Relaxed structures from a DFT study of these cases:
- MoO2Cl2 adsorbed on a full inhibitor layer of aniline (bound by aniline + OH* → C6H6N* + H2O; 4.6 per nm²) on hydroxylated monoclinic HfO2(-111), with 2.3 terminal OH and 2.3 bridging OH per nm²
- the reaction [C6H5N]H* + MoO2Cl2 → [C6H5N]MoOCl2(OH)* at a full inhibitor layer of aniline (bound by aniline + OH* → C6H6N* + H2O; 4.6 per nm²) on hydroxylated monoclinic HfO2(-111), with 2.3 terminal OH and 2.3 bridging OH per nm²
- the reaction MoO2Cl2 → MoO2Cl* + Cl* at a full inhibitor layer of aniline (bound by aniline + OH* → C6H6N* + H2O; 4.6 per nm²) on hydroxylated monoclinic HfO2(-111), with 2.3 terminal OH and 2.3 bridging OH per nm²
- MoO2Cl2 adsorbed on a full inhibitor layer of aniline (bound by aniline + OH* → C6H6N* + H2O; 4.6 per nm²), less one molecule per cell, on hydroxylated monoclinic HfO2(-111), with 2.3 terminal OH and 2.3 bridging OH per nm²
- the reaction MoO2Cl2 → MoO2Cl* + Cl* at a full inhibitor layer of aniline (bound by aniline + OH* → C6H6N* + H2O; 4.6 per nm²), less one molecule per cell, on hydroxylated monoclinic HfO2(-111), with 2.3 terminal OH and 2.3 bridging OH per nm²
- the reaction [C6H5N]H* + MoO2Cl2 → [C6H5N]MoOCl2(OH)* at a full inhibitor layer of aniline (bound by aniline + OH* → C6H6N* + H2O; 4.6 per nm²), less one molecule per cell, on hydroxylated monoclinic HfO2(-111), with 2.3 terminal OH and 2.3 bridging OH per nm²
- the reaction O-H* + MoO2Cl2 → O-MoO2Cl* + HCl at a full inhibitor layer of aniline (bound by aniline + OH* → C6H6N* + H2O; 4.6 per nm²), less one molecule per cell, on hydroxylated monoclinic HfO2(-111), with 2.3 terminal OH and 2.3 bridging OH per nm²

They can include metastable forms and reference structures, such as a clean host or a free molecule. Learned potentials proposed many of the starting structures, and made any amorphous part.

A slab (C30Cl2H37Hf36MoN5O75), relaxed in r2SCAN+rVV10 with the first 45 atoms held:
186
Lattice="11.8704 0 0 -4.9449 11.0328 0 0 0 32.5" pbc="T T F"
H 5.751 0.775 6.004
H 0.148 4.439 6
H 6.411 8.122 6.001
O 6.536 0.742 6.556
O 0.933 4.409 6.553
O 7.196 8.091 6.554
H 7.313 2.317 6.789
H 1.708 5.995 6.787
H -3.897 9.674 6.787
O 7.827 3.063 7.194
O 2.221 6.74 7.193
O -3.384 10.418 7.194
O 10.59 0.437 7.717
O 4.985 4.115 7.717
O -0.62 7.793 7.717
O 4.18 0.523 7.891
O -1.425 4.201 7.891
O 4.84 7.878 7.891
O 1.743 1.992 8.309
Hf 9.5 2.307 8.263
O 8.008 5.67 8.308
Hf 3.895 5.984 8.263
O 2.403 9.348 8.307
Hf -1.71 9.662 8.263
Hf 6.26 0.164 8.485
O 8.253 0.694 8.528
Hf 3.756 2.563 8.468
Hf 0.655 3.841 8.484
O 2.648 4.372 8.528
Hf -1.849 6.241 8.467
Hf 6.92 7.519 8.484
O -2.957 8.05 8.527
Hf 4.416 9.918 8.467
Hf 0.508 0.409 8.787
Hf 6.774 4.087 8.787
Hf 1.168 7.764 8.787
O 5.817 2.115 9.188
O 0.213 5.793 9.187
O 6.478 9.47 9.187
O -0.555 2.245 9.378
O 5.71 5.923 9.378
O 0.105 9.6 9.378
O 8.502 3.201 9.729
O 2.897 6.879 9.728
O -2.708 10.556 9.728
O 3.716 2.78 10.437
O -1.908 6.466 10.427
O 4.362 10.139 10.44
O 6.633 0.174 10.811
O 1.009 3.818 10.788
O 7.275 7.508 10.781
O 0.196 0.303 10.949
O 0.861 7.664 10.938
O 6.479 3.968 10.951
Hf 5.487 1.978 11.295
Hf -0.117 5.662 11.289
Hf 6.147 9.335 11.31
Hf 6.004 5.962 11.536
Hf 0.395 9.65 11.541
O 4.215 0.417 11.574
Hf -0.27 2.285 11.581
O -1.387 4.092 11.575
O 4.878 7.758 11.582
O 9.617 1.676 11.713
Hf 8.534 3.512 11.742
O 4.039 5.342 11.7
Hf 2.905 7.158 11.741
O -1.572 9.047 11.71
Hf -2.71 10.851 11.752
Hf 8.397 0.085 12.018
Hf 2.753 3.792 11.992
Hf -2.854 7.492 11.991
O 1.771 1.802 12.337
O 8.044 5.484 12.337
O 2.435 9.146 12.338
O 1.625 5.617 12.472
O -3.987 9.311 12.5
O 7.244 1.958 12.58
O -1.086 6.655 12.836
O 4.554 2.935 12.877
O 5.183 10.276 12.898
O -0.293 2.576 13.6
O 6.049 6.312 13.565
O 0.451 10.04 13.565
O 8.857 3.567 13.915
O 3.2 7.152 13.868
O -2.422 10.874 13.909
O 2.436 3.674 14.083
O -3.198 7.395 14.098
O 3.104 11.023 14.157
Hf 1.446 1.69 14.472
Hf 7.762 5.385 14.482
Hf 2.146 9.01 14.457
Hf 7.615 1.997 14.668
Hf 4.485 3.198 14.84
O 0.03 5.129 14.795
Hf 2.006 5.628 14.797
Hf -1.113 6.938 14.802
O 0.895 7.498 14.842
O 6.535 3.796 14.913
Hf -3.607 9.332 14.855
Hf 5.145 10.509 14.941
O 0.21 0.107 14.966
O 5.706 1.403 14.961
Hf 4.99 7.119 15.019
O 6.308 8.739 14.951
Hf -0.595 10.844 15.035
Hf -1.233 3.611 15.156
O -1.475 8.948 15.334
O 9.589 1.597 15.438
O 4.1 5.201 15.354
O 3.271 1.63 15.497
O -2.355 5.437 15.491
O 3.907 8.887 15.486
O 0.524 2.744 16.01
N 6.643 6.376 16.298
N 1.112 10.037 16.279
H 1.726 10.839 16.43
H 7.288 7.157 16.475
H 0.468 2.381 16.921
H 5.61 3.532 16.939
N 1.92 5.591 16.898
H -0.202 7.17 16.933
N -3.503 9.102 16.98
O 9.915 3.377 17.129
O 4.711 10.859 17.109
H -2.507 9.061 17.162
H 2.761 5.2 17.306
N 7.56 1.837 17.387
H 3.114 8.744 17.533
C 1.066 9.366 17.549
Mo 9.371 1.75 17.583
C 5.333 2.749 17.638
C 6.373 5.82 17.593
C -0.271 6.337 17.632
H 5.822 8.492 17.564
H 4.346 6.573 17.673
C 0.879 5.552 17.804
H 5.289 10.411 17.766
H 3.331 3.426 17.92
H 8.328 4.988 17.868
H -0.947 9.954 17.918
C 6.341 1.843 18.022
C 2.193 8.752 18.099
C 5.127 6.023 18.196
C -4.152 9.266 18.197
C 4.106 2.754 18.267
C 7.358 5.157 18.32
C -0.094 9.412 18.315
H -2.186 6.941 18.376
C 6.373 8.927 18.389
Cl -0.229 1.393 18.508
C -1.33 6.29 18.526
C 0.918 4.734 18.949
C 6.083 0.996 19.116
H 1.796 4.123 19.13
H -2.45 10.118 19.189
C -3.466 9.773 19.315
H 6.828 0.277 19.42
C 3.862 1.917 19.352
C 2.137 8.195 19.37
C 4.867 5.571 19.481
C 7.104 4.727 19.619
C -1.282 5.453 19.63
C -0.149 8.856 19.584
C 5.753 9.09 19.625
H 4.708 8.829 19.729
C 4.873 1.076 19.792
H 2.898 1.93 19.846
C -0.141 4.683 19.837
H 3.014 7.709 19.778
Cl 8.956 1.762 19.875
H 3.885 5.723 19.916
C 0.971 8.241 20.12
H 7.88 4.207 20.163
C 5.862 4.927 20.204
H -1.068 8.894 20.155
H -2.106 5.422 20.331
C -4.078 9.914 20.547
H 4.709 0.427 20.643
H -0.083 4.022 20.694
C 6.453 9.578 20.717
H 0.931 7.789 21.103
H 5.668 4.574 21.209
H -3.512 10.322 21.377
H 5.963 9.708 21.673
